Relaxed structures from a DFT study of these cases:
- an O vacancy with added 2 H near the interface of amorphous Al2O3 on amorphous SiO2
- an O vacancy near the interface of amorphous Al2O3 on amorphous SiO2

They can include metastable forms and reference structures, such as a clean host or a free molecule. Learned potentials proposed many of the starting structures, and made any amorphous part.

A periodic cell (Al52H2O147Si35, charge +2), relaxed in r2SCAN:
236
Lattice="11 0 0 0 11 0 0 0 24.3453" pbc="T T T"
Al 2.353 8.479 0.023
Al 5.314 1.049 0.066
Al 2.453 2.924 0.074
O 2.885 6.363 0.206
Si 7.146 7.489 0.162
O 4.163 8.755 0.309
O 1.003 1.972 0.353
O 4.026 2.189 0.444
Si 8.916 5.24 0.394
Al 5.985 4.839 0.495
O 2.339 10.348 0.607
Al 0.829 0.251 0.789
Al 10.505 2.88 0.815
O 6.044 6.597 1.037
O 9.409 1.611 1.091
O 7.642 4.41 1.083
Al 9.874 7.792 1.211
O 8.114 8.358 1.194
Al 3.826 10.054 1.565
O 5.105 0.26 1.696
O 2.599 3.705 1.722
O 9.471 6.089 1.715
O 1.871 8.062 1.695
Al 2.363 6.383 1.915
O 5.419 4.108 1.994
Al 4.137 2.96 2.11
Al 8.443 1.314 2.437
O 10.893 3.591 2.405
O 10.544 8.52 2.611
O 0.598 10.953 2.578
Al 5.413 6.899 2.718
Al 7.419 9.157 2.739
O 7.453 10.899 2.727
O 5.789 8.572 2.816
Al 7.085 4.169 2.88
O 1.147 5.604 2.91
Al 1.252 9.258 2.88
Al 10.289 5.188 3.027
O 7.056 2.325 3.139
Al 1.521 3.791 3.133
O 3.055 9.902 3.141
Al 5.873 0.894 3.222
O 3.715 6.495 3.169
O 4.324 2.001 3.585
O 8.726 4.292 3.68
O 6.406 5.751 3.678
Al 0.184 1.027 3.92
O 9.506 1.53 3.85
O 8.394 8.503 4.041
O 1.462 2.201 4.062
O 2.827 4.126 4.348
Al 10.18 8.021 4.331
O 10.169 6.244 4.456
O 0.931 8.705 4.574
Al 3.811 10.325 4.643
O 5.497 10.883 4.663
Al 3.235 5.742 4.765
Al 8.87 2.835 4.908
Al 3.076 2.38 4.96
Al 6.325 6.041 5.434
O 2.858 0.537 5.517
Al 9.114 5.243 5.549
O 10.977 0.226 5.562
O 10.262 3.699 5.647
O 3.521 8.831 5.574
Al 7.881 8.336 5.731
O 4.665 5.457 5.811
O 7.675 3.989 5.859
O 7.95 6.52 5.897
O 6.03 7.785 5.928
Al 1.876 8.316 5.959
O 2.118 6.55 6.056
O 9.815 8.286 6.145
O 7.915 10.149 6.136
Al 6.357 0.11 6.242
O 8.581 1.721 6.341
Al 9.358 0.149 6.384
Al 1.478 0.132 6.519
O 3.344 3.011 6.667
O 6.011 1.665 6.844
Al 4.708 8.514 6.808
Al 7.242 2.809 7.137
O 5.585 9.936 7.233
Al 4.264 4.433 7.286
O 9.809 5.497 7.308
O 1.602 9.524 7.332
Al 10.598 3.914 7.353
Al 10.006 7.227 7.526
O 1.28 4.18 7.718
O 1.347 1.357 7.755
O 5.964 4.301 7.756
Al 1.824 5.856 7.752
H 6.549 5.099 7.947
O 9.889 10.899 8.103
Al 2.409 2.799 8.292
O 3.482 5.748 8.287
H 7.456 5.91 8.31
O 0.601 7.054 8.345
O 3.934 8.688 8.433
O 10.024 2.74 8.591
O 8.839 8.108 8.582
Al 10.922 1.237 8.781
O 7.443 2.991 8.984
Al 2.415 9.369 8.993
Al 5.606 9.608 8.965
O 3.976 3.478 9.056
Al 8.853 9.816 9.117
O 7.247 10.461 9.215
Al 7.567 7.11 9.307
Al 5.761 3.596 9.553
O 4.963 0.085 9.683
O 6.121 8.017 9.695
O 1.63 2.586 9.959
Al 8.866 2.921 10.015
O 2.437 10.794 10.039
Al 3.607 5.167 10.153
O 1.661 5.37 10.154
Al 0.71 6.854 10.174
O 1.889 8.191 10.292
Al 6.58 0.679 10.38
O 5.511 5.161 10.35
O 10.988 0.695 10.458
O 8.469 1.27 10.735
O 9.33 9.789 10.79
O 5.914 2.364 10.926
Al 1.696 1.152 11.04
O 10.093 3.84 10.982
O 7.747 6.596 10.967
O 10.265 7.102 11.024
O 3.935 6.752 11.105
Al 4.05 10.731 11.144
Al 5.785 6.847 11.194
Si 9.651 0.24 11.326
Al 1.256 3.885 11.27
O 3.16 4.016 11.645
Si 2.909 7.906 11.616
O 7.825 3.708 11.847
O 3.716 9.219 11.899
O 5.866 10.895 11.853
Si 8.998 6.962 11.999
O 3.172 0.921 12.132
O 0.917 2.191 12.377
Si 6.469 2.958 12.386
Si 9.342 4.17 12.425
O 0.786 4.868 12.661
O 1.902 7.291 12.698
O 6.042 7.648 12.74
O 9.973 0.527 12.861
O 9.17 5.656 12.945
O 8.586 8.143 13.005
O 5.386 3.957 13.051
Si 3.739 4.002 13.182
O 6.875 1.707 13.337
Si 6.178 0.216 13.42
Si 10.727 1.865 13.47
O 9.705 3.105 13.548
Si 1.601 5.917 13.561
Si 7.117 8.341 13.727
Si 3.356 1.08 13.78
O 3.078 5.276 13.937
O 3.327 2.672 14.024
O 7.01 9.977 13.968
O 4.769 0.415 14.175
O 2.222 0.236 14.525
O 0.68 6.369 14.776
O 0.113 1.584 14.984
O 7.074 7.722 15.212
Si 1.139 0.559 15.7
Si 10.983 6.475 16.222
O 0.395 10.241 16.183
O 9.801 5.385 16.435
O 10.334 7.942 16.452
Si 6.882 7.827 16.821
O 1.876 1.287 16.899
O 5.399 7.293 17.195
O 1.155 6.235 17.286
Si 10.709 9.274 17.287
O 7.115 9.402 17.269
O 7.802 6.701 17.528
O 8.16 1.174 17.602
O 1.703 3.704 17.75
Si 8.838 5.487 17.752
O 3.194 8.303 17.906
O 8.183 3.99 17.962
O 9.467 9.981 18.01
Si 7.976 10.572 18.063
Si 1.877 2.186 18.227
Si 1.884 5.216 18.284
O 3.442 5.667 18.259
Si 4.228 7.1 18.264
O 0.695 8.918 18.497
Si 8.009 2.497 18.603
O 3.304 1.988 18.964
O 9.755 6.027 18.983
Si 2.205 8.963 18.997
O 6.524 2.248 19.24
O 0.75 1.632 19.283
O 2.632 10.478 19.266
O 7.299 10.731 19.542
O 1.145 5.255 19.734
O 4.739 7.257 19.815
O 9.058 2.41 19.867
Si 3.341 0.727 19.985
Si 6.349 0.91 20.159
O 4.851 0.345 20.268
Si 10.684 5.726 20.278
O 2.34 8.08 20.344
Si 0.801 1.311 20.893
Si 3.686 7.512 21.027
O 9.776 4.673 21.091
Si 9.602 3.106 21.24
O 2.39 1.126 21.267
O 10.982 0.032 21.437
O 10.959 6.854 21.371
O 0.077 2.546 21.636
O 6.667 1.311 21.667
O 3.365 6.213 21.912
O 4.306 8.64 22.006
O 9.828 8.92 22.266
O 8.584 2.838 22.471
Si 10.987 7.835 22.63
Si 10.066 10.458 22.661
O 8.662 0.221 22.832
Si 7.723 1.525 22.848
O 1.476 8.397 22.917
O 2.409 4.118 23.224
Si 3.389 5.383 23.285
Si 5.032 9.199 23.293
O 5.057 10.772 23.322
O 6.477 8.472 23.466
O 4.911 4.875 23.552
O 8.036 6.301 23.83
O 10.548 7.246 24.089
O 10.749 10.415 24.125
O 6.856 1.773 24.199
O 10.036 4.269 24.223

A periodic cell (Al52H2O147Si35, charge +1, net moment 1 μB), relaxed in r2SCAN:
236
Lattice="11 0 0 0 11 0 0 0 24.3453" pbc="T T T"
Al 2.381 8.426 0.003
Al 5.351 1.016 0.104
Al 2.479 2.904 0.102
O 2.877 6.344 0.177
Si 7.119 7.42 0.236
O 4.182 8.723 0.336
O 1.017 1.964 0.358
Si 8.903 5.17 0.443
O 4.045 2.146 0.486
Al 6.004 4.811 0.575
O 2.363 10.319 0.564
Al 0.851 0.226 0.732
Al 10.504 2.829 0.863
O 9.443 1.547 1.207
O 7.654 4.363 1.169
O 6.058 6.549 1.169
Al 9.856 7.766 1.193
O 8.096 8.323 1.222
Al 3.82 10.047 1.563
O 5.147 0.2 1.716
O 2.605 3.689 1.738
O 9.537 6.061 1.691
O 1.852 8.015 1.651
Al 2.369 6.34 1.902
O 5.423 4.083 2.048
Al 4.145 2.944 2.152
O 10.89 3.574 2.428
O 0.619 10.878 2.492
Al 8.494 1.298 2.587
O 10.519 8.525 2.572
Al 7.435 9.106 2.793
Al 1.263 9.201 2.837
O 7.504 10.851 2.795
Al 5.417 6.79 2.894
Al 7.105 4.122 3.009
O 1.188 5.57 2.963
O 5.838 8.462 2.974
O 7.066 2.282 3.129
Al 10.287 5.165 3.055
O 3.067 9.886 3.143
Al 5.912 0.868 3.244
Al 1.51 3.719 3.163
O 3.668 6.473 3.156
O 4.363 1.974 3.607
O 8.723 4.414 3.735
Al 0.288 0.865 3.902
O 6.281 5.583 3.91
O 9.597 1.416 3.99
O 1.543 2.069 3.991
O 8.42 8.392 4.057
Al 10.214 7.976 4.285
O 2.792 4.082 4.372
O 10.215 6.242 4.463
O 0.984 8.539 4.466
Al 2.99 5.772 4.726
Al 3.857 10.292 4.652
O 5.542 10.841 4.67
Al 3.112 2.361 4.974
Al 9.38 2.405 5.442
Al 9.124 5.143 5.435
O 0.241 10.869 5.418
O 2.993 0.548 5.569
O 10.672 3.584 5.589
O 3.518 8.811 5.584
Al 6.152 5.904 5.733
Al 7.757 8.168 5.694
O 4.326 5.736 5.838
O 7.918 6.377 5.886
Al 1.846 8.337 5.938
O 8.277 3.611 6.109
O 1.914 6.583 6.096
O 6.021 7.717 6.095
O 7.938 9.969 6.11
O 9.919 8.414 6.152
Al 6.478 10.998 6.221
Al 9.673 10.384 6.391
Al 1.595 0.153 6.533
O 9.525 1.181 6.701
O 6.529 1.605 6.713
O 3.381 3.013 6.681
Al 4.665 8.497 6.866
O 6.009 4.541 6.996
O 9.964 5.551 7.101
Al 7.032 3.141 7.198
O 5.536 9.969 7.229
Al 10.716 3.986 7.295
Al 4.262 4.546 7.26
O 1.639 9.529 7.321
Al 10.011 7.239 7.51
O 1.244 1.409 7.701
O 1.358 4.254 7.782
Al 1.807 5.947 7.799
O 10.034 10.38 8.179
Al 10.521 1.169 8.293
Al 2.41 2.829 8.259
O 3.472 5.853 8.349
O 0.555 7.106 8.425
O 9.98 2.892 8.525
O 3.91 8.747 8.488
O 8.749 7.967 8.571
O 7.255 3.27 9.011
O 4.154 3.585 8.963
H 8.632 5.295 9.009
Al 2.36 9.393 8.996
Al 5.59 9.661 8.971
Al 7.387 6.969 9.215
Al 8.803 9.639 9.209
O 7.246 10.446 9.241
H 9.179 5.265 9.547
O 4.969 0.175 9.681
O 6.08 8.082 9.73
Al 5.702 3.679 9.829
Al 8.836 3.057 9.869
O 1.817 2.727 9.959
O 2.402 10.853 9.981
O 10.864 0.909 10.182
Al 3.601 5.358 10.171
O 1.67 5.473 10.209
Al 0.672 6.93 10.228
O 1.842 8.276 10.349
Al 6.584 0.7 10.405
O 5.486 5.298 10.428
O 8.375 1.413 10.595
O 9.287 9.907 10.848
Al 1.583 1.23 10.853
O 9.906 3.904 11.008
O 7.683 6.711 10.984
O 5.877 2.403 11.08
O 3.916 6.897 11.148
O 10.226 7.226 11.055
Al 3.988 10.828 11.104
Si 9.623 0.419 11.153
Al 5.773 6.997 11.244
Al 1.383 3.949 11.289
O 3.232 4.142 11.674
Si 2.871 8.024 11.665
O 3.658 9.351 11.936
O 5.866 10.918 11.868
Si 8.942 7.061 12.002
O 3.086 1.015 12.054
O 7.669 3.854 12.096
O 0.876 2.289 12.258
Si 9.224 4.255 12.46
Si 6.418 2.969 12.565
O 0.826 4.935 12.645
O 9.921 0.714 12.695
O 1.901 7.386 12.77
O 5.975 7.718 12.824
O 9.174 5.765 12.949
O 8.526 8.234 13.024
O 5.313 3.922 13.254
Si 3.684 4.051 13.254
Si 6.112 0.233 13.445
O 6.87 1.691 13.446
Si 10.701 1.982 13.378
O 9.727 3.242 13.581
Si 1.586 5.986 13.578
Si 3.248 1.124 13.696
Si 7.078 8.392 13.782
O 3.146 2.708 14.006
O 3.045 5.335 14.011
O 4.673 0.503 14.119
O 6.897 10.005 14.078
O 2.15 0.22 14.439
O 0.633 6.41 14.781
O 0.072 1.593 14.878
O 7.1 7.728 15.251
Si 1.082 0.574 15.614
Si 10.951 6.506 16.226
O 0.339 10.278 16.166
O 9.771 5.414 16.44
O 10.298 7.97 16.468
O 1.837 1.318 16.8
Si 6.874 7.841 16.848
O 5.387 7.302 17.197
O 1.128 6.265 17.288
Si 10.688 9.307 17.285
O 7.098 9.416 17.3
O 8.14 1.19 17.597
O 7.781 6.72 17.579
O 1.709 3.731 17.676
Si 8.821 5.506 17.763
O 3.182 8.306 17.898
O 8.163 4.009 17.957
O 9.455 10.008 18.031
Si 1.866 2.204 18.133
Si 7.963 10.593 18.074
Si 1.867 5.227 18.259
O 3.425 5.68 18.256
Si 4.217 7.108 18.264
O 0.687 8.936 18.482
Si 7.99 2.516 18.592
O 3.294 1.983 18.865
O 9.752 6.036 18.985
Si 2.196 8.967 18.988
O 0.737 1.679 19.199
O 6.503 2.275 19.225
O 2.619 10.486 19.229
O 7.288 10.764 19.552
O 1.129 5.22 19.71
O 4.734 7.268 19.813
Si 3.323 0.75 19.92
O 9.041 2.427 19.851
O 4.828 0.373 20.232
Si 6.325 0.941 20.15
Si 10.682 5.72 20.274
O 2.346 8.089 20.34
Si 0.784 1.353 20.807
Si 3.688 7.511 21.036
O 9.748 4.689 21.088
O 2.369 1.169 21.189
Si 9.588 3.119 21.227
O 10.942 0.072 21.299
O 10.992 6.841 21.36
O 0.079 2.578 21.581
O 6.623 1.351 21.656
O 3.398 6.19 21.904
O 4.304 8.631 22.027
O 9.87 8.943 22.157
O 8.582 2.827 22.454
Si 10.998 7.855 22.596
Si 10.07 10.486 22.551
O 8.645 0.212 22.746
Si 7.709 1.519 22.822
O 1.497 8.38 22.897
O 2.486 4.072 23.221
Si 3.435 5.362 23.285
Si 5.054 9.157 23.323
O 5.127 10.729 23.352
O 6.463 8.367 23.494
O 4.962 4.9 23.595
O 8.004 6.231 23.892
O 10.507 7.302 24.042
O 10.791 10.486 23.985
O 6.875 1.76 24.186
O 10.011 4.196 24.243

A periodic cell (Al52H2O147Si35, charge +1, net moment 1 μB), relaxed in r2SCAN:
236
Lattice="11 0 0 0 11 0 0 0 24.3453" pbc="T T T"
Al 2.324 8.769 0.024
Al 5.312 1.014 0.105
Al 2.478 2.91 0.077
Si 7.164 7.458 0.116
O 4.145 8.703 0.219
O 3.039 6.111 0.306
O 1.015 1.976 0.361
Si 8.923 5.214 0.4
O 4.053 2.187 0.453
Al 5.991 4.801 0.481
O 2.496 10.43 0.716
Al 10.517 2.869 0.841
Al 0.949 0.277 0.871
O 6.064 6.571 0.993
O 9.414 1.607 1.111
O 7.646 4.39 1.078
O 8.123 8.351 1.146
Al 9.889 7.767 1.223
O 1.904 8.078 1.619
O 5.13 0.259 1.732
O 2.577 3.64 1.739
O 9.469 6.073 1.716
Al 4.095 9.823 1.719
Al 2.363 6.387 1.879
O 5.409 4.108 1.989
Al 4.134 2.949 2.123
O 10.883 3.595 2.425
Al 8.439 1.325 2.457
O 5.663 8.676 2.499
O 10.6 8.496 2.601
O 0.656 10.934 2.624
Al 5.377 6.928 2.651
Al 7.382 9.178 2.656
O 7.457 10.906 2.734
Al 7.069 4.182 2.885
O 1.146 5.619 2.905
Al 1.316 9.226 2.905
O 7.048 2.333 3.14
Al 1.514 3.791 3.145
Al 10.271 5.182 3.053
O 3.696 6.543 3.16
O 3.118 9.792 3.206
Al 5.861 0.917 3.258
O 4.334 2.022 3.611
O 6.399 5.808 3.612
O 8.7 4.296 3.683
Al 0.195 1.016 3.949
O 9.517 1.53 3.86
O 8.385 8.484 3.918
O 1.46 2.201 4.081
O 2.817 4.137 4.342
Al 10.184 8.024 4.313
O 10.107 6.254 4.457
O 0.945 8.682 4.592
Al 3.178 5.771 4.74
Al 3.82 10.259 4.735
O 5.483 10.869 4.661
Al 8.898 2.837 4.934
Al 3.076 2.385 4.97
Al 6.211 6.236 5.345
O 6.001 8.015 5.362
O 2.86 0.529 5.533
O 10.986 0.213 5.574
O 10.285 3.728 5.614
Al 9.021 5.268 5.556
Al 7.831 8.376 5.599
O 3.526 8.801 5.692
O 4.632 5.49 5.752
O 7.716 3.948 5.882
O 7.834 6.557 5.932
O 2.055 6.532 6.044
Al 1.879 8.313 6.008
O 7.931 10.17 6.035
O 9.757 8.294 6.099
Al 6.348 0.039 6.242
Al 9.362 0.136 6.378
O 8.631 1.722 6.369
Al 1.482 0.133 6.541
O 3.334 3.039 6.668
O 6.035 1.603 6.836
Al 4.836 8.294 6.817
Al 7.242 2.773 7.134
O 5.676 9.791 7.211
Al 10.565 3.932 7.326
Al 4.247 4.49 7.255
O 9.771 5.516 7.27
O 1.551 9.532 7.359
Al 9.941 7.248 7.502
O 1.24 4.186 7.719
O 5.935 4.287 7.729
Al 1.772 5.861 7.736
O 1.328 1.373 7.763
H 6.532 5.082 7.873
O 9.861 10.885 8.107
Al 2.39 2.829 8.296
O 3.423 5.75 8.283
O 0.546 7.063 8.327
H 7.534 5.782 8.421
O 3.917 8.783 8.495
O 10 2.762 8.585
O 8.79 8.106 8.582
Al 10.88 1.244 8.761
O 7.41 2.982 8.982
Al 2.391 9.4 9.006
Al 5.546 9.594 8.955
O 3.95 3.5 9.064
Al 8.808 9.807 9.124
O 7.218 10.477 9.212
Al 7.477 7.099 9.267
Al 5.734 3.622 9.536
O 4.938 0.12 9.657
O 6.098 8.061 9.788
O 1.611 2.623 9.967
Al 8.842 2.938 10.001
Al 3.581 5.189 10.14
Al 0.667 6.879 10.15
O 2.396 10.828 10.052
O 1.623 5.398 10.16
O 5.479 5.184 10.345
O 1.84 8.214 10.301
Al 6.545 0.697 10.351
O 10.954 0.737 10.45
O 8.441 1.294 10.735
O 9.312 9.809 10.79
O 5.883 2.385 10.921
Al 1.666 1.186 11.033
O 10.061 3.856 10.986
O 7.714 6.61 10.959
O 10.242 7.12 11.031
O 3.898 6.769 11.112
Al 4.016 10.753 11.113
Al 5.756 6.875 11.204
Si 9.622 0.267 11.315
Al 1.231 3.92 11.265
O 3.132 4.041 11.648
Si 2.876 7.93 11.61
O 5.837 10.909 11.835
O 7.792 3.725 11.857
O 3.678 9.248 11.894
Si 8.958 6.976 11.979
O 3.156 0.952 12.12
O 0.895 2.209 12.385
Si 6.438 2.966 12.378
Si 9.305 4.188 12.424
O 0.771 4.89 12.669
O 1.893 7.324 12.726
O 6.003 7.632 12.779
O 9.944 0.55 12.855
O 9.143 5.676 12.941
O 8.553 8.158 12.995
O 5.359 3.963 13.058
Si 3.714 4.018 13.179
O 6.845 1.713 13.331
Si 6.145 0.222 13.4
Si 10.698 1.885 13.465
O 9.682 3.129 13.553
Si 1.591 5.939 13.56
Si 7.092 8.345 13.728
Si 3.334 1.099 13.762
O 3.063 5.291 13.946
O 3.299 2.689 14.027
O 6.966 9.98 13.969
O 4.742 0.429 14.167
O 2.2 0.253 14.511
O 0.678 6.371 14.794
O 0.084 1.592 14.983
O 7.09 7.726 15.22
Si 1.116 0.565 15.683
Si 10.988 6.468 16.236
O 0.382 10.237 16.163
O 9.807 5.378 16.461
O 10.34 7.934 16.479
Si 6.892 7.822 16.823
O 1.849 1.272 16.901
O 5.413 7.277 17.199
O 1.154 6.224 17.307
Si 10.722 9.277 17.287
O 7.127 9.398 17.271
O 7.813 6.702 17.546
O 8.17 1.176 17.623
O 1.703 3.686 17.771
Si 8.846 5.487 17.778
O 3.212 8.285 17.912
O 8.189 3.991 17.992
O 9.482 9.982 18.015
Si 7.988 10.566 18.063
Si 1.881 2.163 18.231
O 3.447 5.644 18.248
Si 1.887 5.201 18.296
Si 4.239 7.074 18.266
O 0.722 8.942 18.492
Si 8.031 2.495 18.633
O 3.318 1.955 18.946
O 9.761 6.024 19.013
Si 2.228 8.942 19.009
O 0.77 1.61 19.302
O 6.56 2.241 19.296
O 2.68 10.444 19.311
O 7.308 10.704 19.538
O 1.154 5.245 19.75
O 4.747 7.207 19.816
O 9.095 2.411 19.882
Si 3.37 0.72 19.999
Si 6.391 0.885 20.193
O 4.879 0.37 20.308
Si 10.697 5.723 20.304
O 2.347 8.025 20.335
Si 0.833 1.313 20.916
Si 3.705 7.492 21.036
O 9.792 4.67 21.121
O 2.423 1.137 21.277
Si 9.62 3.101 21.268
O 10.976 6.859 21.389
O 0.032 0.03 21.473
O 6.772 1.207 21.696
O 0.1 2.547 21.651
O 4.339 8.691 21.916
O 3.414 6.23 21.976
O 9.884 8.933 22.332
O 8.598 2.823 22.49
Si 0.033 7.825 22.662
Si 10.161 10.463 22.733
Si 7.773 1.493 22.909
O 1.529 8.395 22.919
O 8.771 0.232 22.96
O 2.502 4.032 23.155
Si 5.048 9.177 23.246
Si 3.48 5.301 23.293
O 5.116 10.745 23.333
O 6.483 8.421 23.409
O 5.024 4.793 23.455
O 8.082 6.281 23.809
O 10.604 7.232 24.113
O 6.863 1.742 24.224
O 10.053 4.25 24.233
O 10.928 10.403 24.159

A periodic cell (Al52H2O147Si35), relaxed in r2SCAN:
236
Lattice="11 0 0 0 11 0 0 0 24.3453" pbc="T T T"
Al 2.114 8.893 -0.002
Al 5.4 1.027 0.106
Al 2.463 2.818 0.087
O 0.917 1.993 0.265
O 3.02 6.067 0.341
Si 7.04 7.426 0.284
O 3.949 8.894 0.28
O 4.079 2.136 0.462
Si 8.817 5.185 0.461
Al 5.928 4.804 0.606
O 2.187 10.582 0.665
Al 0.488 0.369 0.903
Al 10.49 2.879 0.872
O 7.584 4.367 1.187
O 5.982 6.535 1.192
Al 9.829 7.744 1.195
O 8.068 8.313 1.231
O 9.672 1.389 1.292
O 1.773 8.095 1.554
Al 3.705 10.205 1.563
O 5.143 0.214 1.716
O 9.475 6.048 1.708
O 2.525 3.473 1.77
Al 2.338 6.431 1.887
O 5.349 4.073 2.073
Al 4.115 2.884 2.16
O 10.825 3.563 2.458
Al 8.531 1.254 2.614
O 10.495 8.477 2.589
O 0.507 10.876 2.635
Al 7.432 9.073 2.826
O 7.525 10.82 2.804
O 1.147 5.565 2.872
Al 5.36 6.772 2.932
Al 1.206 9.21 2.86
O 7.071 2.261 2.989
Al 7.058 4.107 3.025
O 5.849 8.417 2.989
Al 10.226 5.151 3.079
O 3.002 9.897 3.135
Al 1.475 3.725 3.171
O 3.597 6.547 3.201
Al 5.92 0.862 3.264
O 4.357 1.953 3.639
O 8.661 4.391 3.779
O 6.221 5.55 3.927
Al 0.231 0.894 4.038
O 9.533 1.418 4.076
O 1.488 2.094 4.069
O 8.423 8.345 4.074
Al 10.211 7.932 4.32
O 2.76 4.102 4.376
O 10.22 6.193 4.502
O 0.973 8.529 4.48
Al 3.807 10.267 4.646
O 5.502 10.704 4.567
Al 2.978 5.789 4.755
Al 3.081 2.367 4.997
Al 9.123 5.083 5.508
O 0.229 10.864 5.509
O 2.977 0.536 5.577
Al 9.204 2.362 5.559
O 10.542 3.57 5.632
O 3.511 8.786 5.586
Al 7.771 8.104 5.713
O 4.321 5.735 5.846
Al 6.147 5.858 5.769
O 6.814 1.574 5.924
O 7.905 6.328 5.851
Al 1.835 8.334 5.963
Al 6.521 10.905 6.046
O 1.89 6.578 6.098
O 7.974 9.897 6.111
O 6.037 7.689 6.165
O 9.943 8.377 6.179
O 8.241 3.643 6.299
Al 9.684 10.365 6.469
Al 1.606 0.157 6.597
O 3.379 2.993 6.701
O 9.498 1.159 6.808
Al 4.681 8.529 6.869
Al 6.847 2.904 7.027
O 5.935 4.411 6.977
O 9.949 5.565 7.195
O 5.538 10.04 7.163
Al 10.69 3.988 7.333
Al 4.205 4.563 7.275
O 1.68 9.525 7.348
Al 10.036 7.253 7.57
O 1.243 1.424 7.741
O 1.359 4.262 7.759
Al 1.796 5.957 7.819
H 7.258 5.898 8.218
O 10.092 10.363 8.239
Al 2.394 2.85 8.306
O 3.468 5.927 8.319
Al 10.523 1.184 8.37
O 0.588 7.145 8.443
O 3.977 8.787 8.496
O 10.029 2.924 8.598
O 8.801 8.014 8.618
O 6.555 2.371 8.683
Al 5.65 9.72 8.938
O 4.054 3.689 9.008
Al 2.423 9.421 9.02
O 7.278 10.543 9.117
Al 8.801 9.693 9.247
Al 7.482 7.005 9.258
O 4.945 0.232 9.553
Al 5.786 3.688 9.669
H 7.796 4.233 9.653
O 6.172 8.124 9.709
Al 6.575 1.016 10.038
O 1.785 2.748 9.997
Al 8.989 3.242 9.993
O 2.417 10.886 9.979
Al 3.64 5.32 10.133
O 10.88 0.916 10.242
O 1.685 5.488 10.193
Al 0.724 6.964 10.241
O 5.537 5.326 10.306
O 1.906 8.294 10.359
O 8.426 1.567 10.522
Al 1.605 1.24 10.886
O 9.195 10.011 10.897
O 7.767 6.684 10.991
O 5.965 2.601 11.078
O 10.146 3.984 11.132
O 3.963 6.884 11.117
O 10.289 7.31 11.069
Al 4.093 10.903 11.053
Si 9.568 0.523 11.167
Al 5.805 6.985 11.184
Al 1.352 3.989 11.305
Si 2.974 8.056 11.642
O 5.918 0.105 11.692
O 3.258 4.177 11.676
O 3.788 9.382 11.836
O 3.134 1.045 12.022
Si 9.008 7.094 12.01
O 0.933 2.264 12.338
O 7.864 3.902 12.251
Si 6.524 3.082 12.553
Si 9.406 4.332 12.577
O 9.825 0.848 12.713
O 0.926 5.011 12.686
O 2.038 7.463 12.807
O 6.005 7.717 12.76
O 9.315 5.857 13.01
O 8.551 8.263 13.015
O 5.409 4.043 13.237
Si 3.777 4.103 13.228
Si 6.17 0.313 13.282
O 6.908 1.766 13.421
Si 10.738 1.994 13.433
Si 1.716 6.053 13.595
Si 3.328 1.168 13.653
O 9.925 3.349 13.723
Si 7.079 8.438 13.71
O 6.921 10.056 13.919
O 4.743 0.505 14.021
O 3.268 2.748 13.991
O 3.157 5.379 14.025
O 2.246 0.269 14.434
O 0.765 6.475 14.808
O 0.067 1.477 14.911
O 7.042 7.802 15.202
Si 1.16 0.528 15.605
O 0.509 10.175 16.147
Si 0.031 6.491 16.221
O 9.859 5.381 16.408
O 10.343 7.933 16.495
O 1.855 1.285 16.823
Si 6.901 7.842 16.804
O 1.183 6.23 17.31
O 5.441 7.298 17.258
Si 10.768 9.28 17.269
O 7.163 9.403 17.283
O 8.166 1.19 17.549
O 7.839 6.697 17.466
O 1.747 3.685 17.731
Si 8.873 5.49 17.703
O 8.204 3.998 17.919
O 3.221 8.274 17.944
O 9.537 10.049 17.952
Si 8.029 10.591 18.023
Si 1.905 2.15 18.162
Si 1.915 5.192 18.28
O 3.474 5.642 18.275
Si 4.26 7.077 18.31
O 0.715 8.912 18.513
Si 8.036 2.505 18.555
O 3.345 1.919 18.867
O 9.774 6.023 18.951
Si 2.22 8.914 19.033
O 0.802 1.601 19.246
O 6.564 2.258 19.227
O 2.655 10.423 19.324
O 7.378 10.75 19.515
O 1.155 5.205 19.722
O 9.107 2.399 19.796
Si 3.386 0.707 19.944
O 4.745 7.209 19.871
Si 6.396 0.903 20.124
O 4.902 0.328 20.197
Si 10.695 5.7 20.245
O 2.341 7.996 20.358
Si 0.868 1.321 20.864
O 9.765 4.658 21.045
Si 3.688 7.469 21.088
O 2.462 1.169 21.224
Si 9.628 3.087 21.182
O 10.971 6.816 21.345
O 0.085 0.035 21.445
O 6.692 1.262 21.643
O 0.113 2.557 21.568
O 3.407 6.193 22.012
O 4.282 8.676 21.991
O 9.851 8.92 22.145
O 8.604 2.804 22.395
Si 10.96 7.81 22.59
Si 10.125 10.427 22.616
O 8.748 0.227 22.798
Si 7.761 1.493 22.805
O 1.449 8.387 22.874
O 2.536 3.973 23.189
Si 3.482 5.266 23.342
Si 4.948 9.206 23.329
O 5.106 10.776 23.326
O 5.037 4.8 23.523
O 6.326 8.389 23.596
O 7.936 6.257 23.913
O 10.467 7.258 24.032
O 10.781 10.298 24.095
O 6.958 1.712 24.187
O 9.894 4.181 24.248
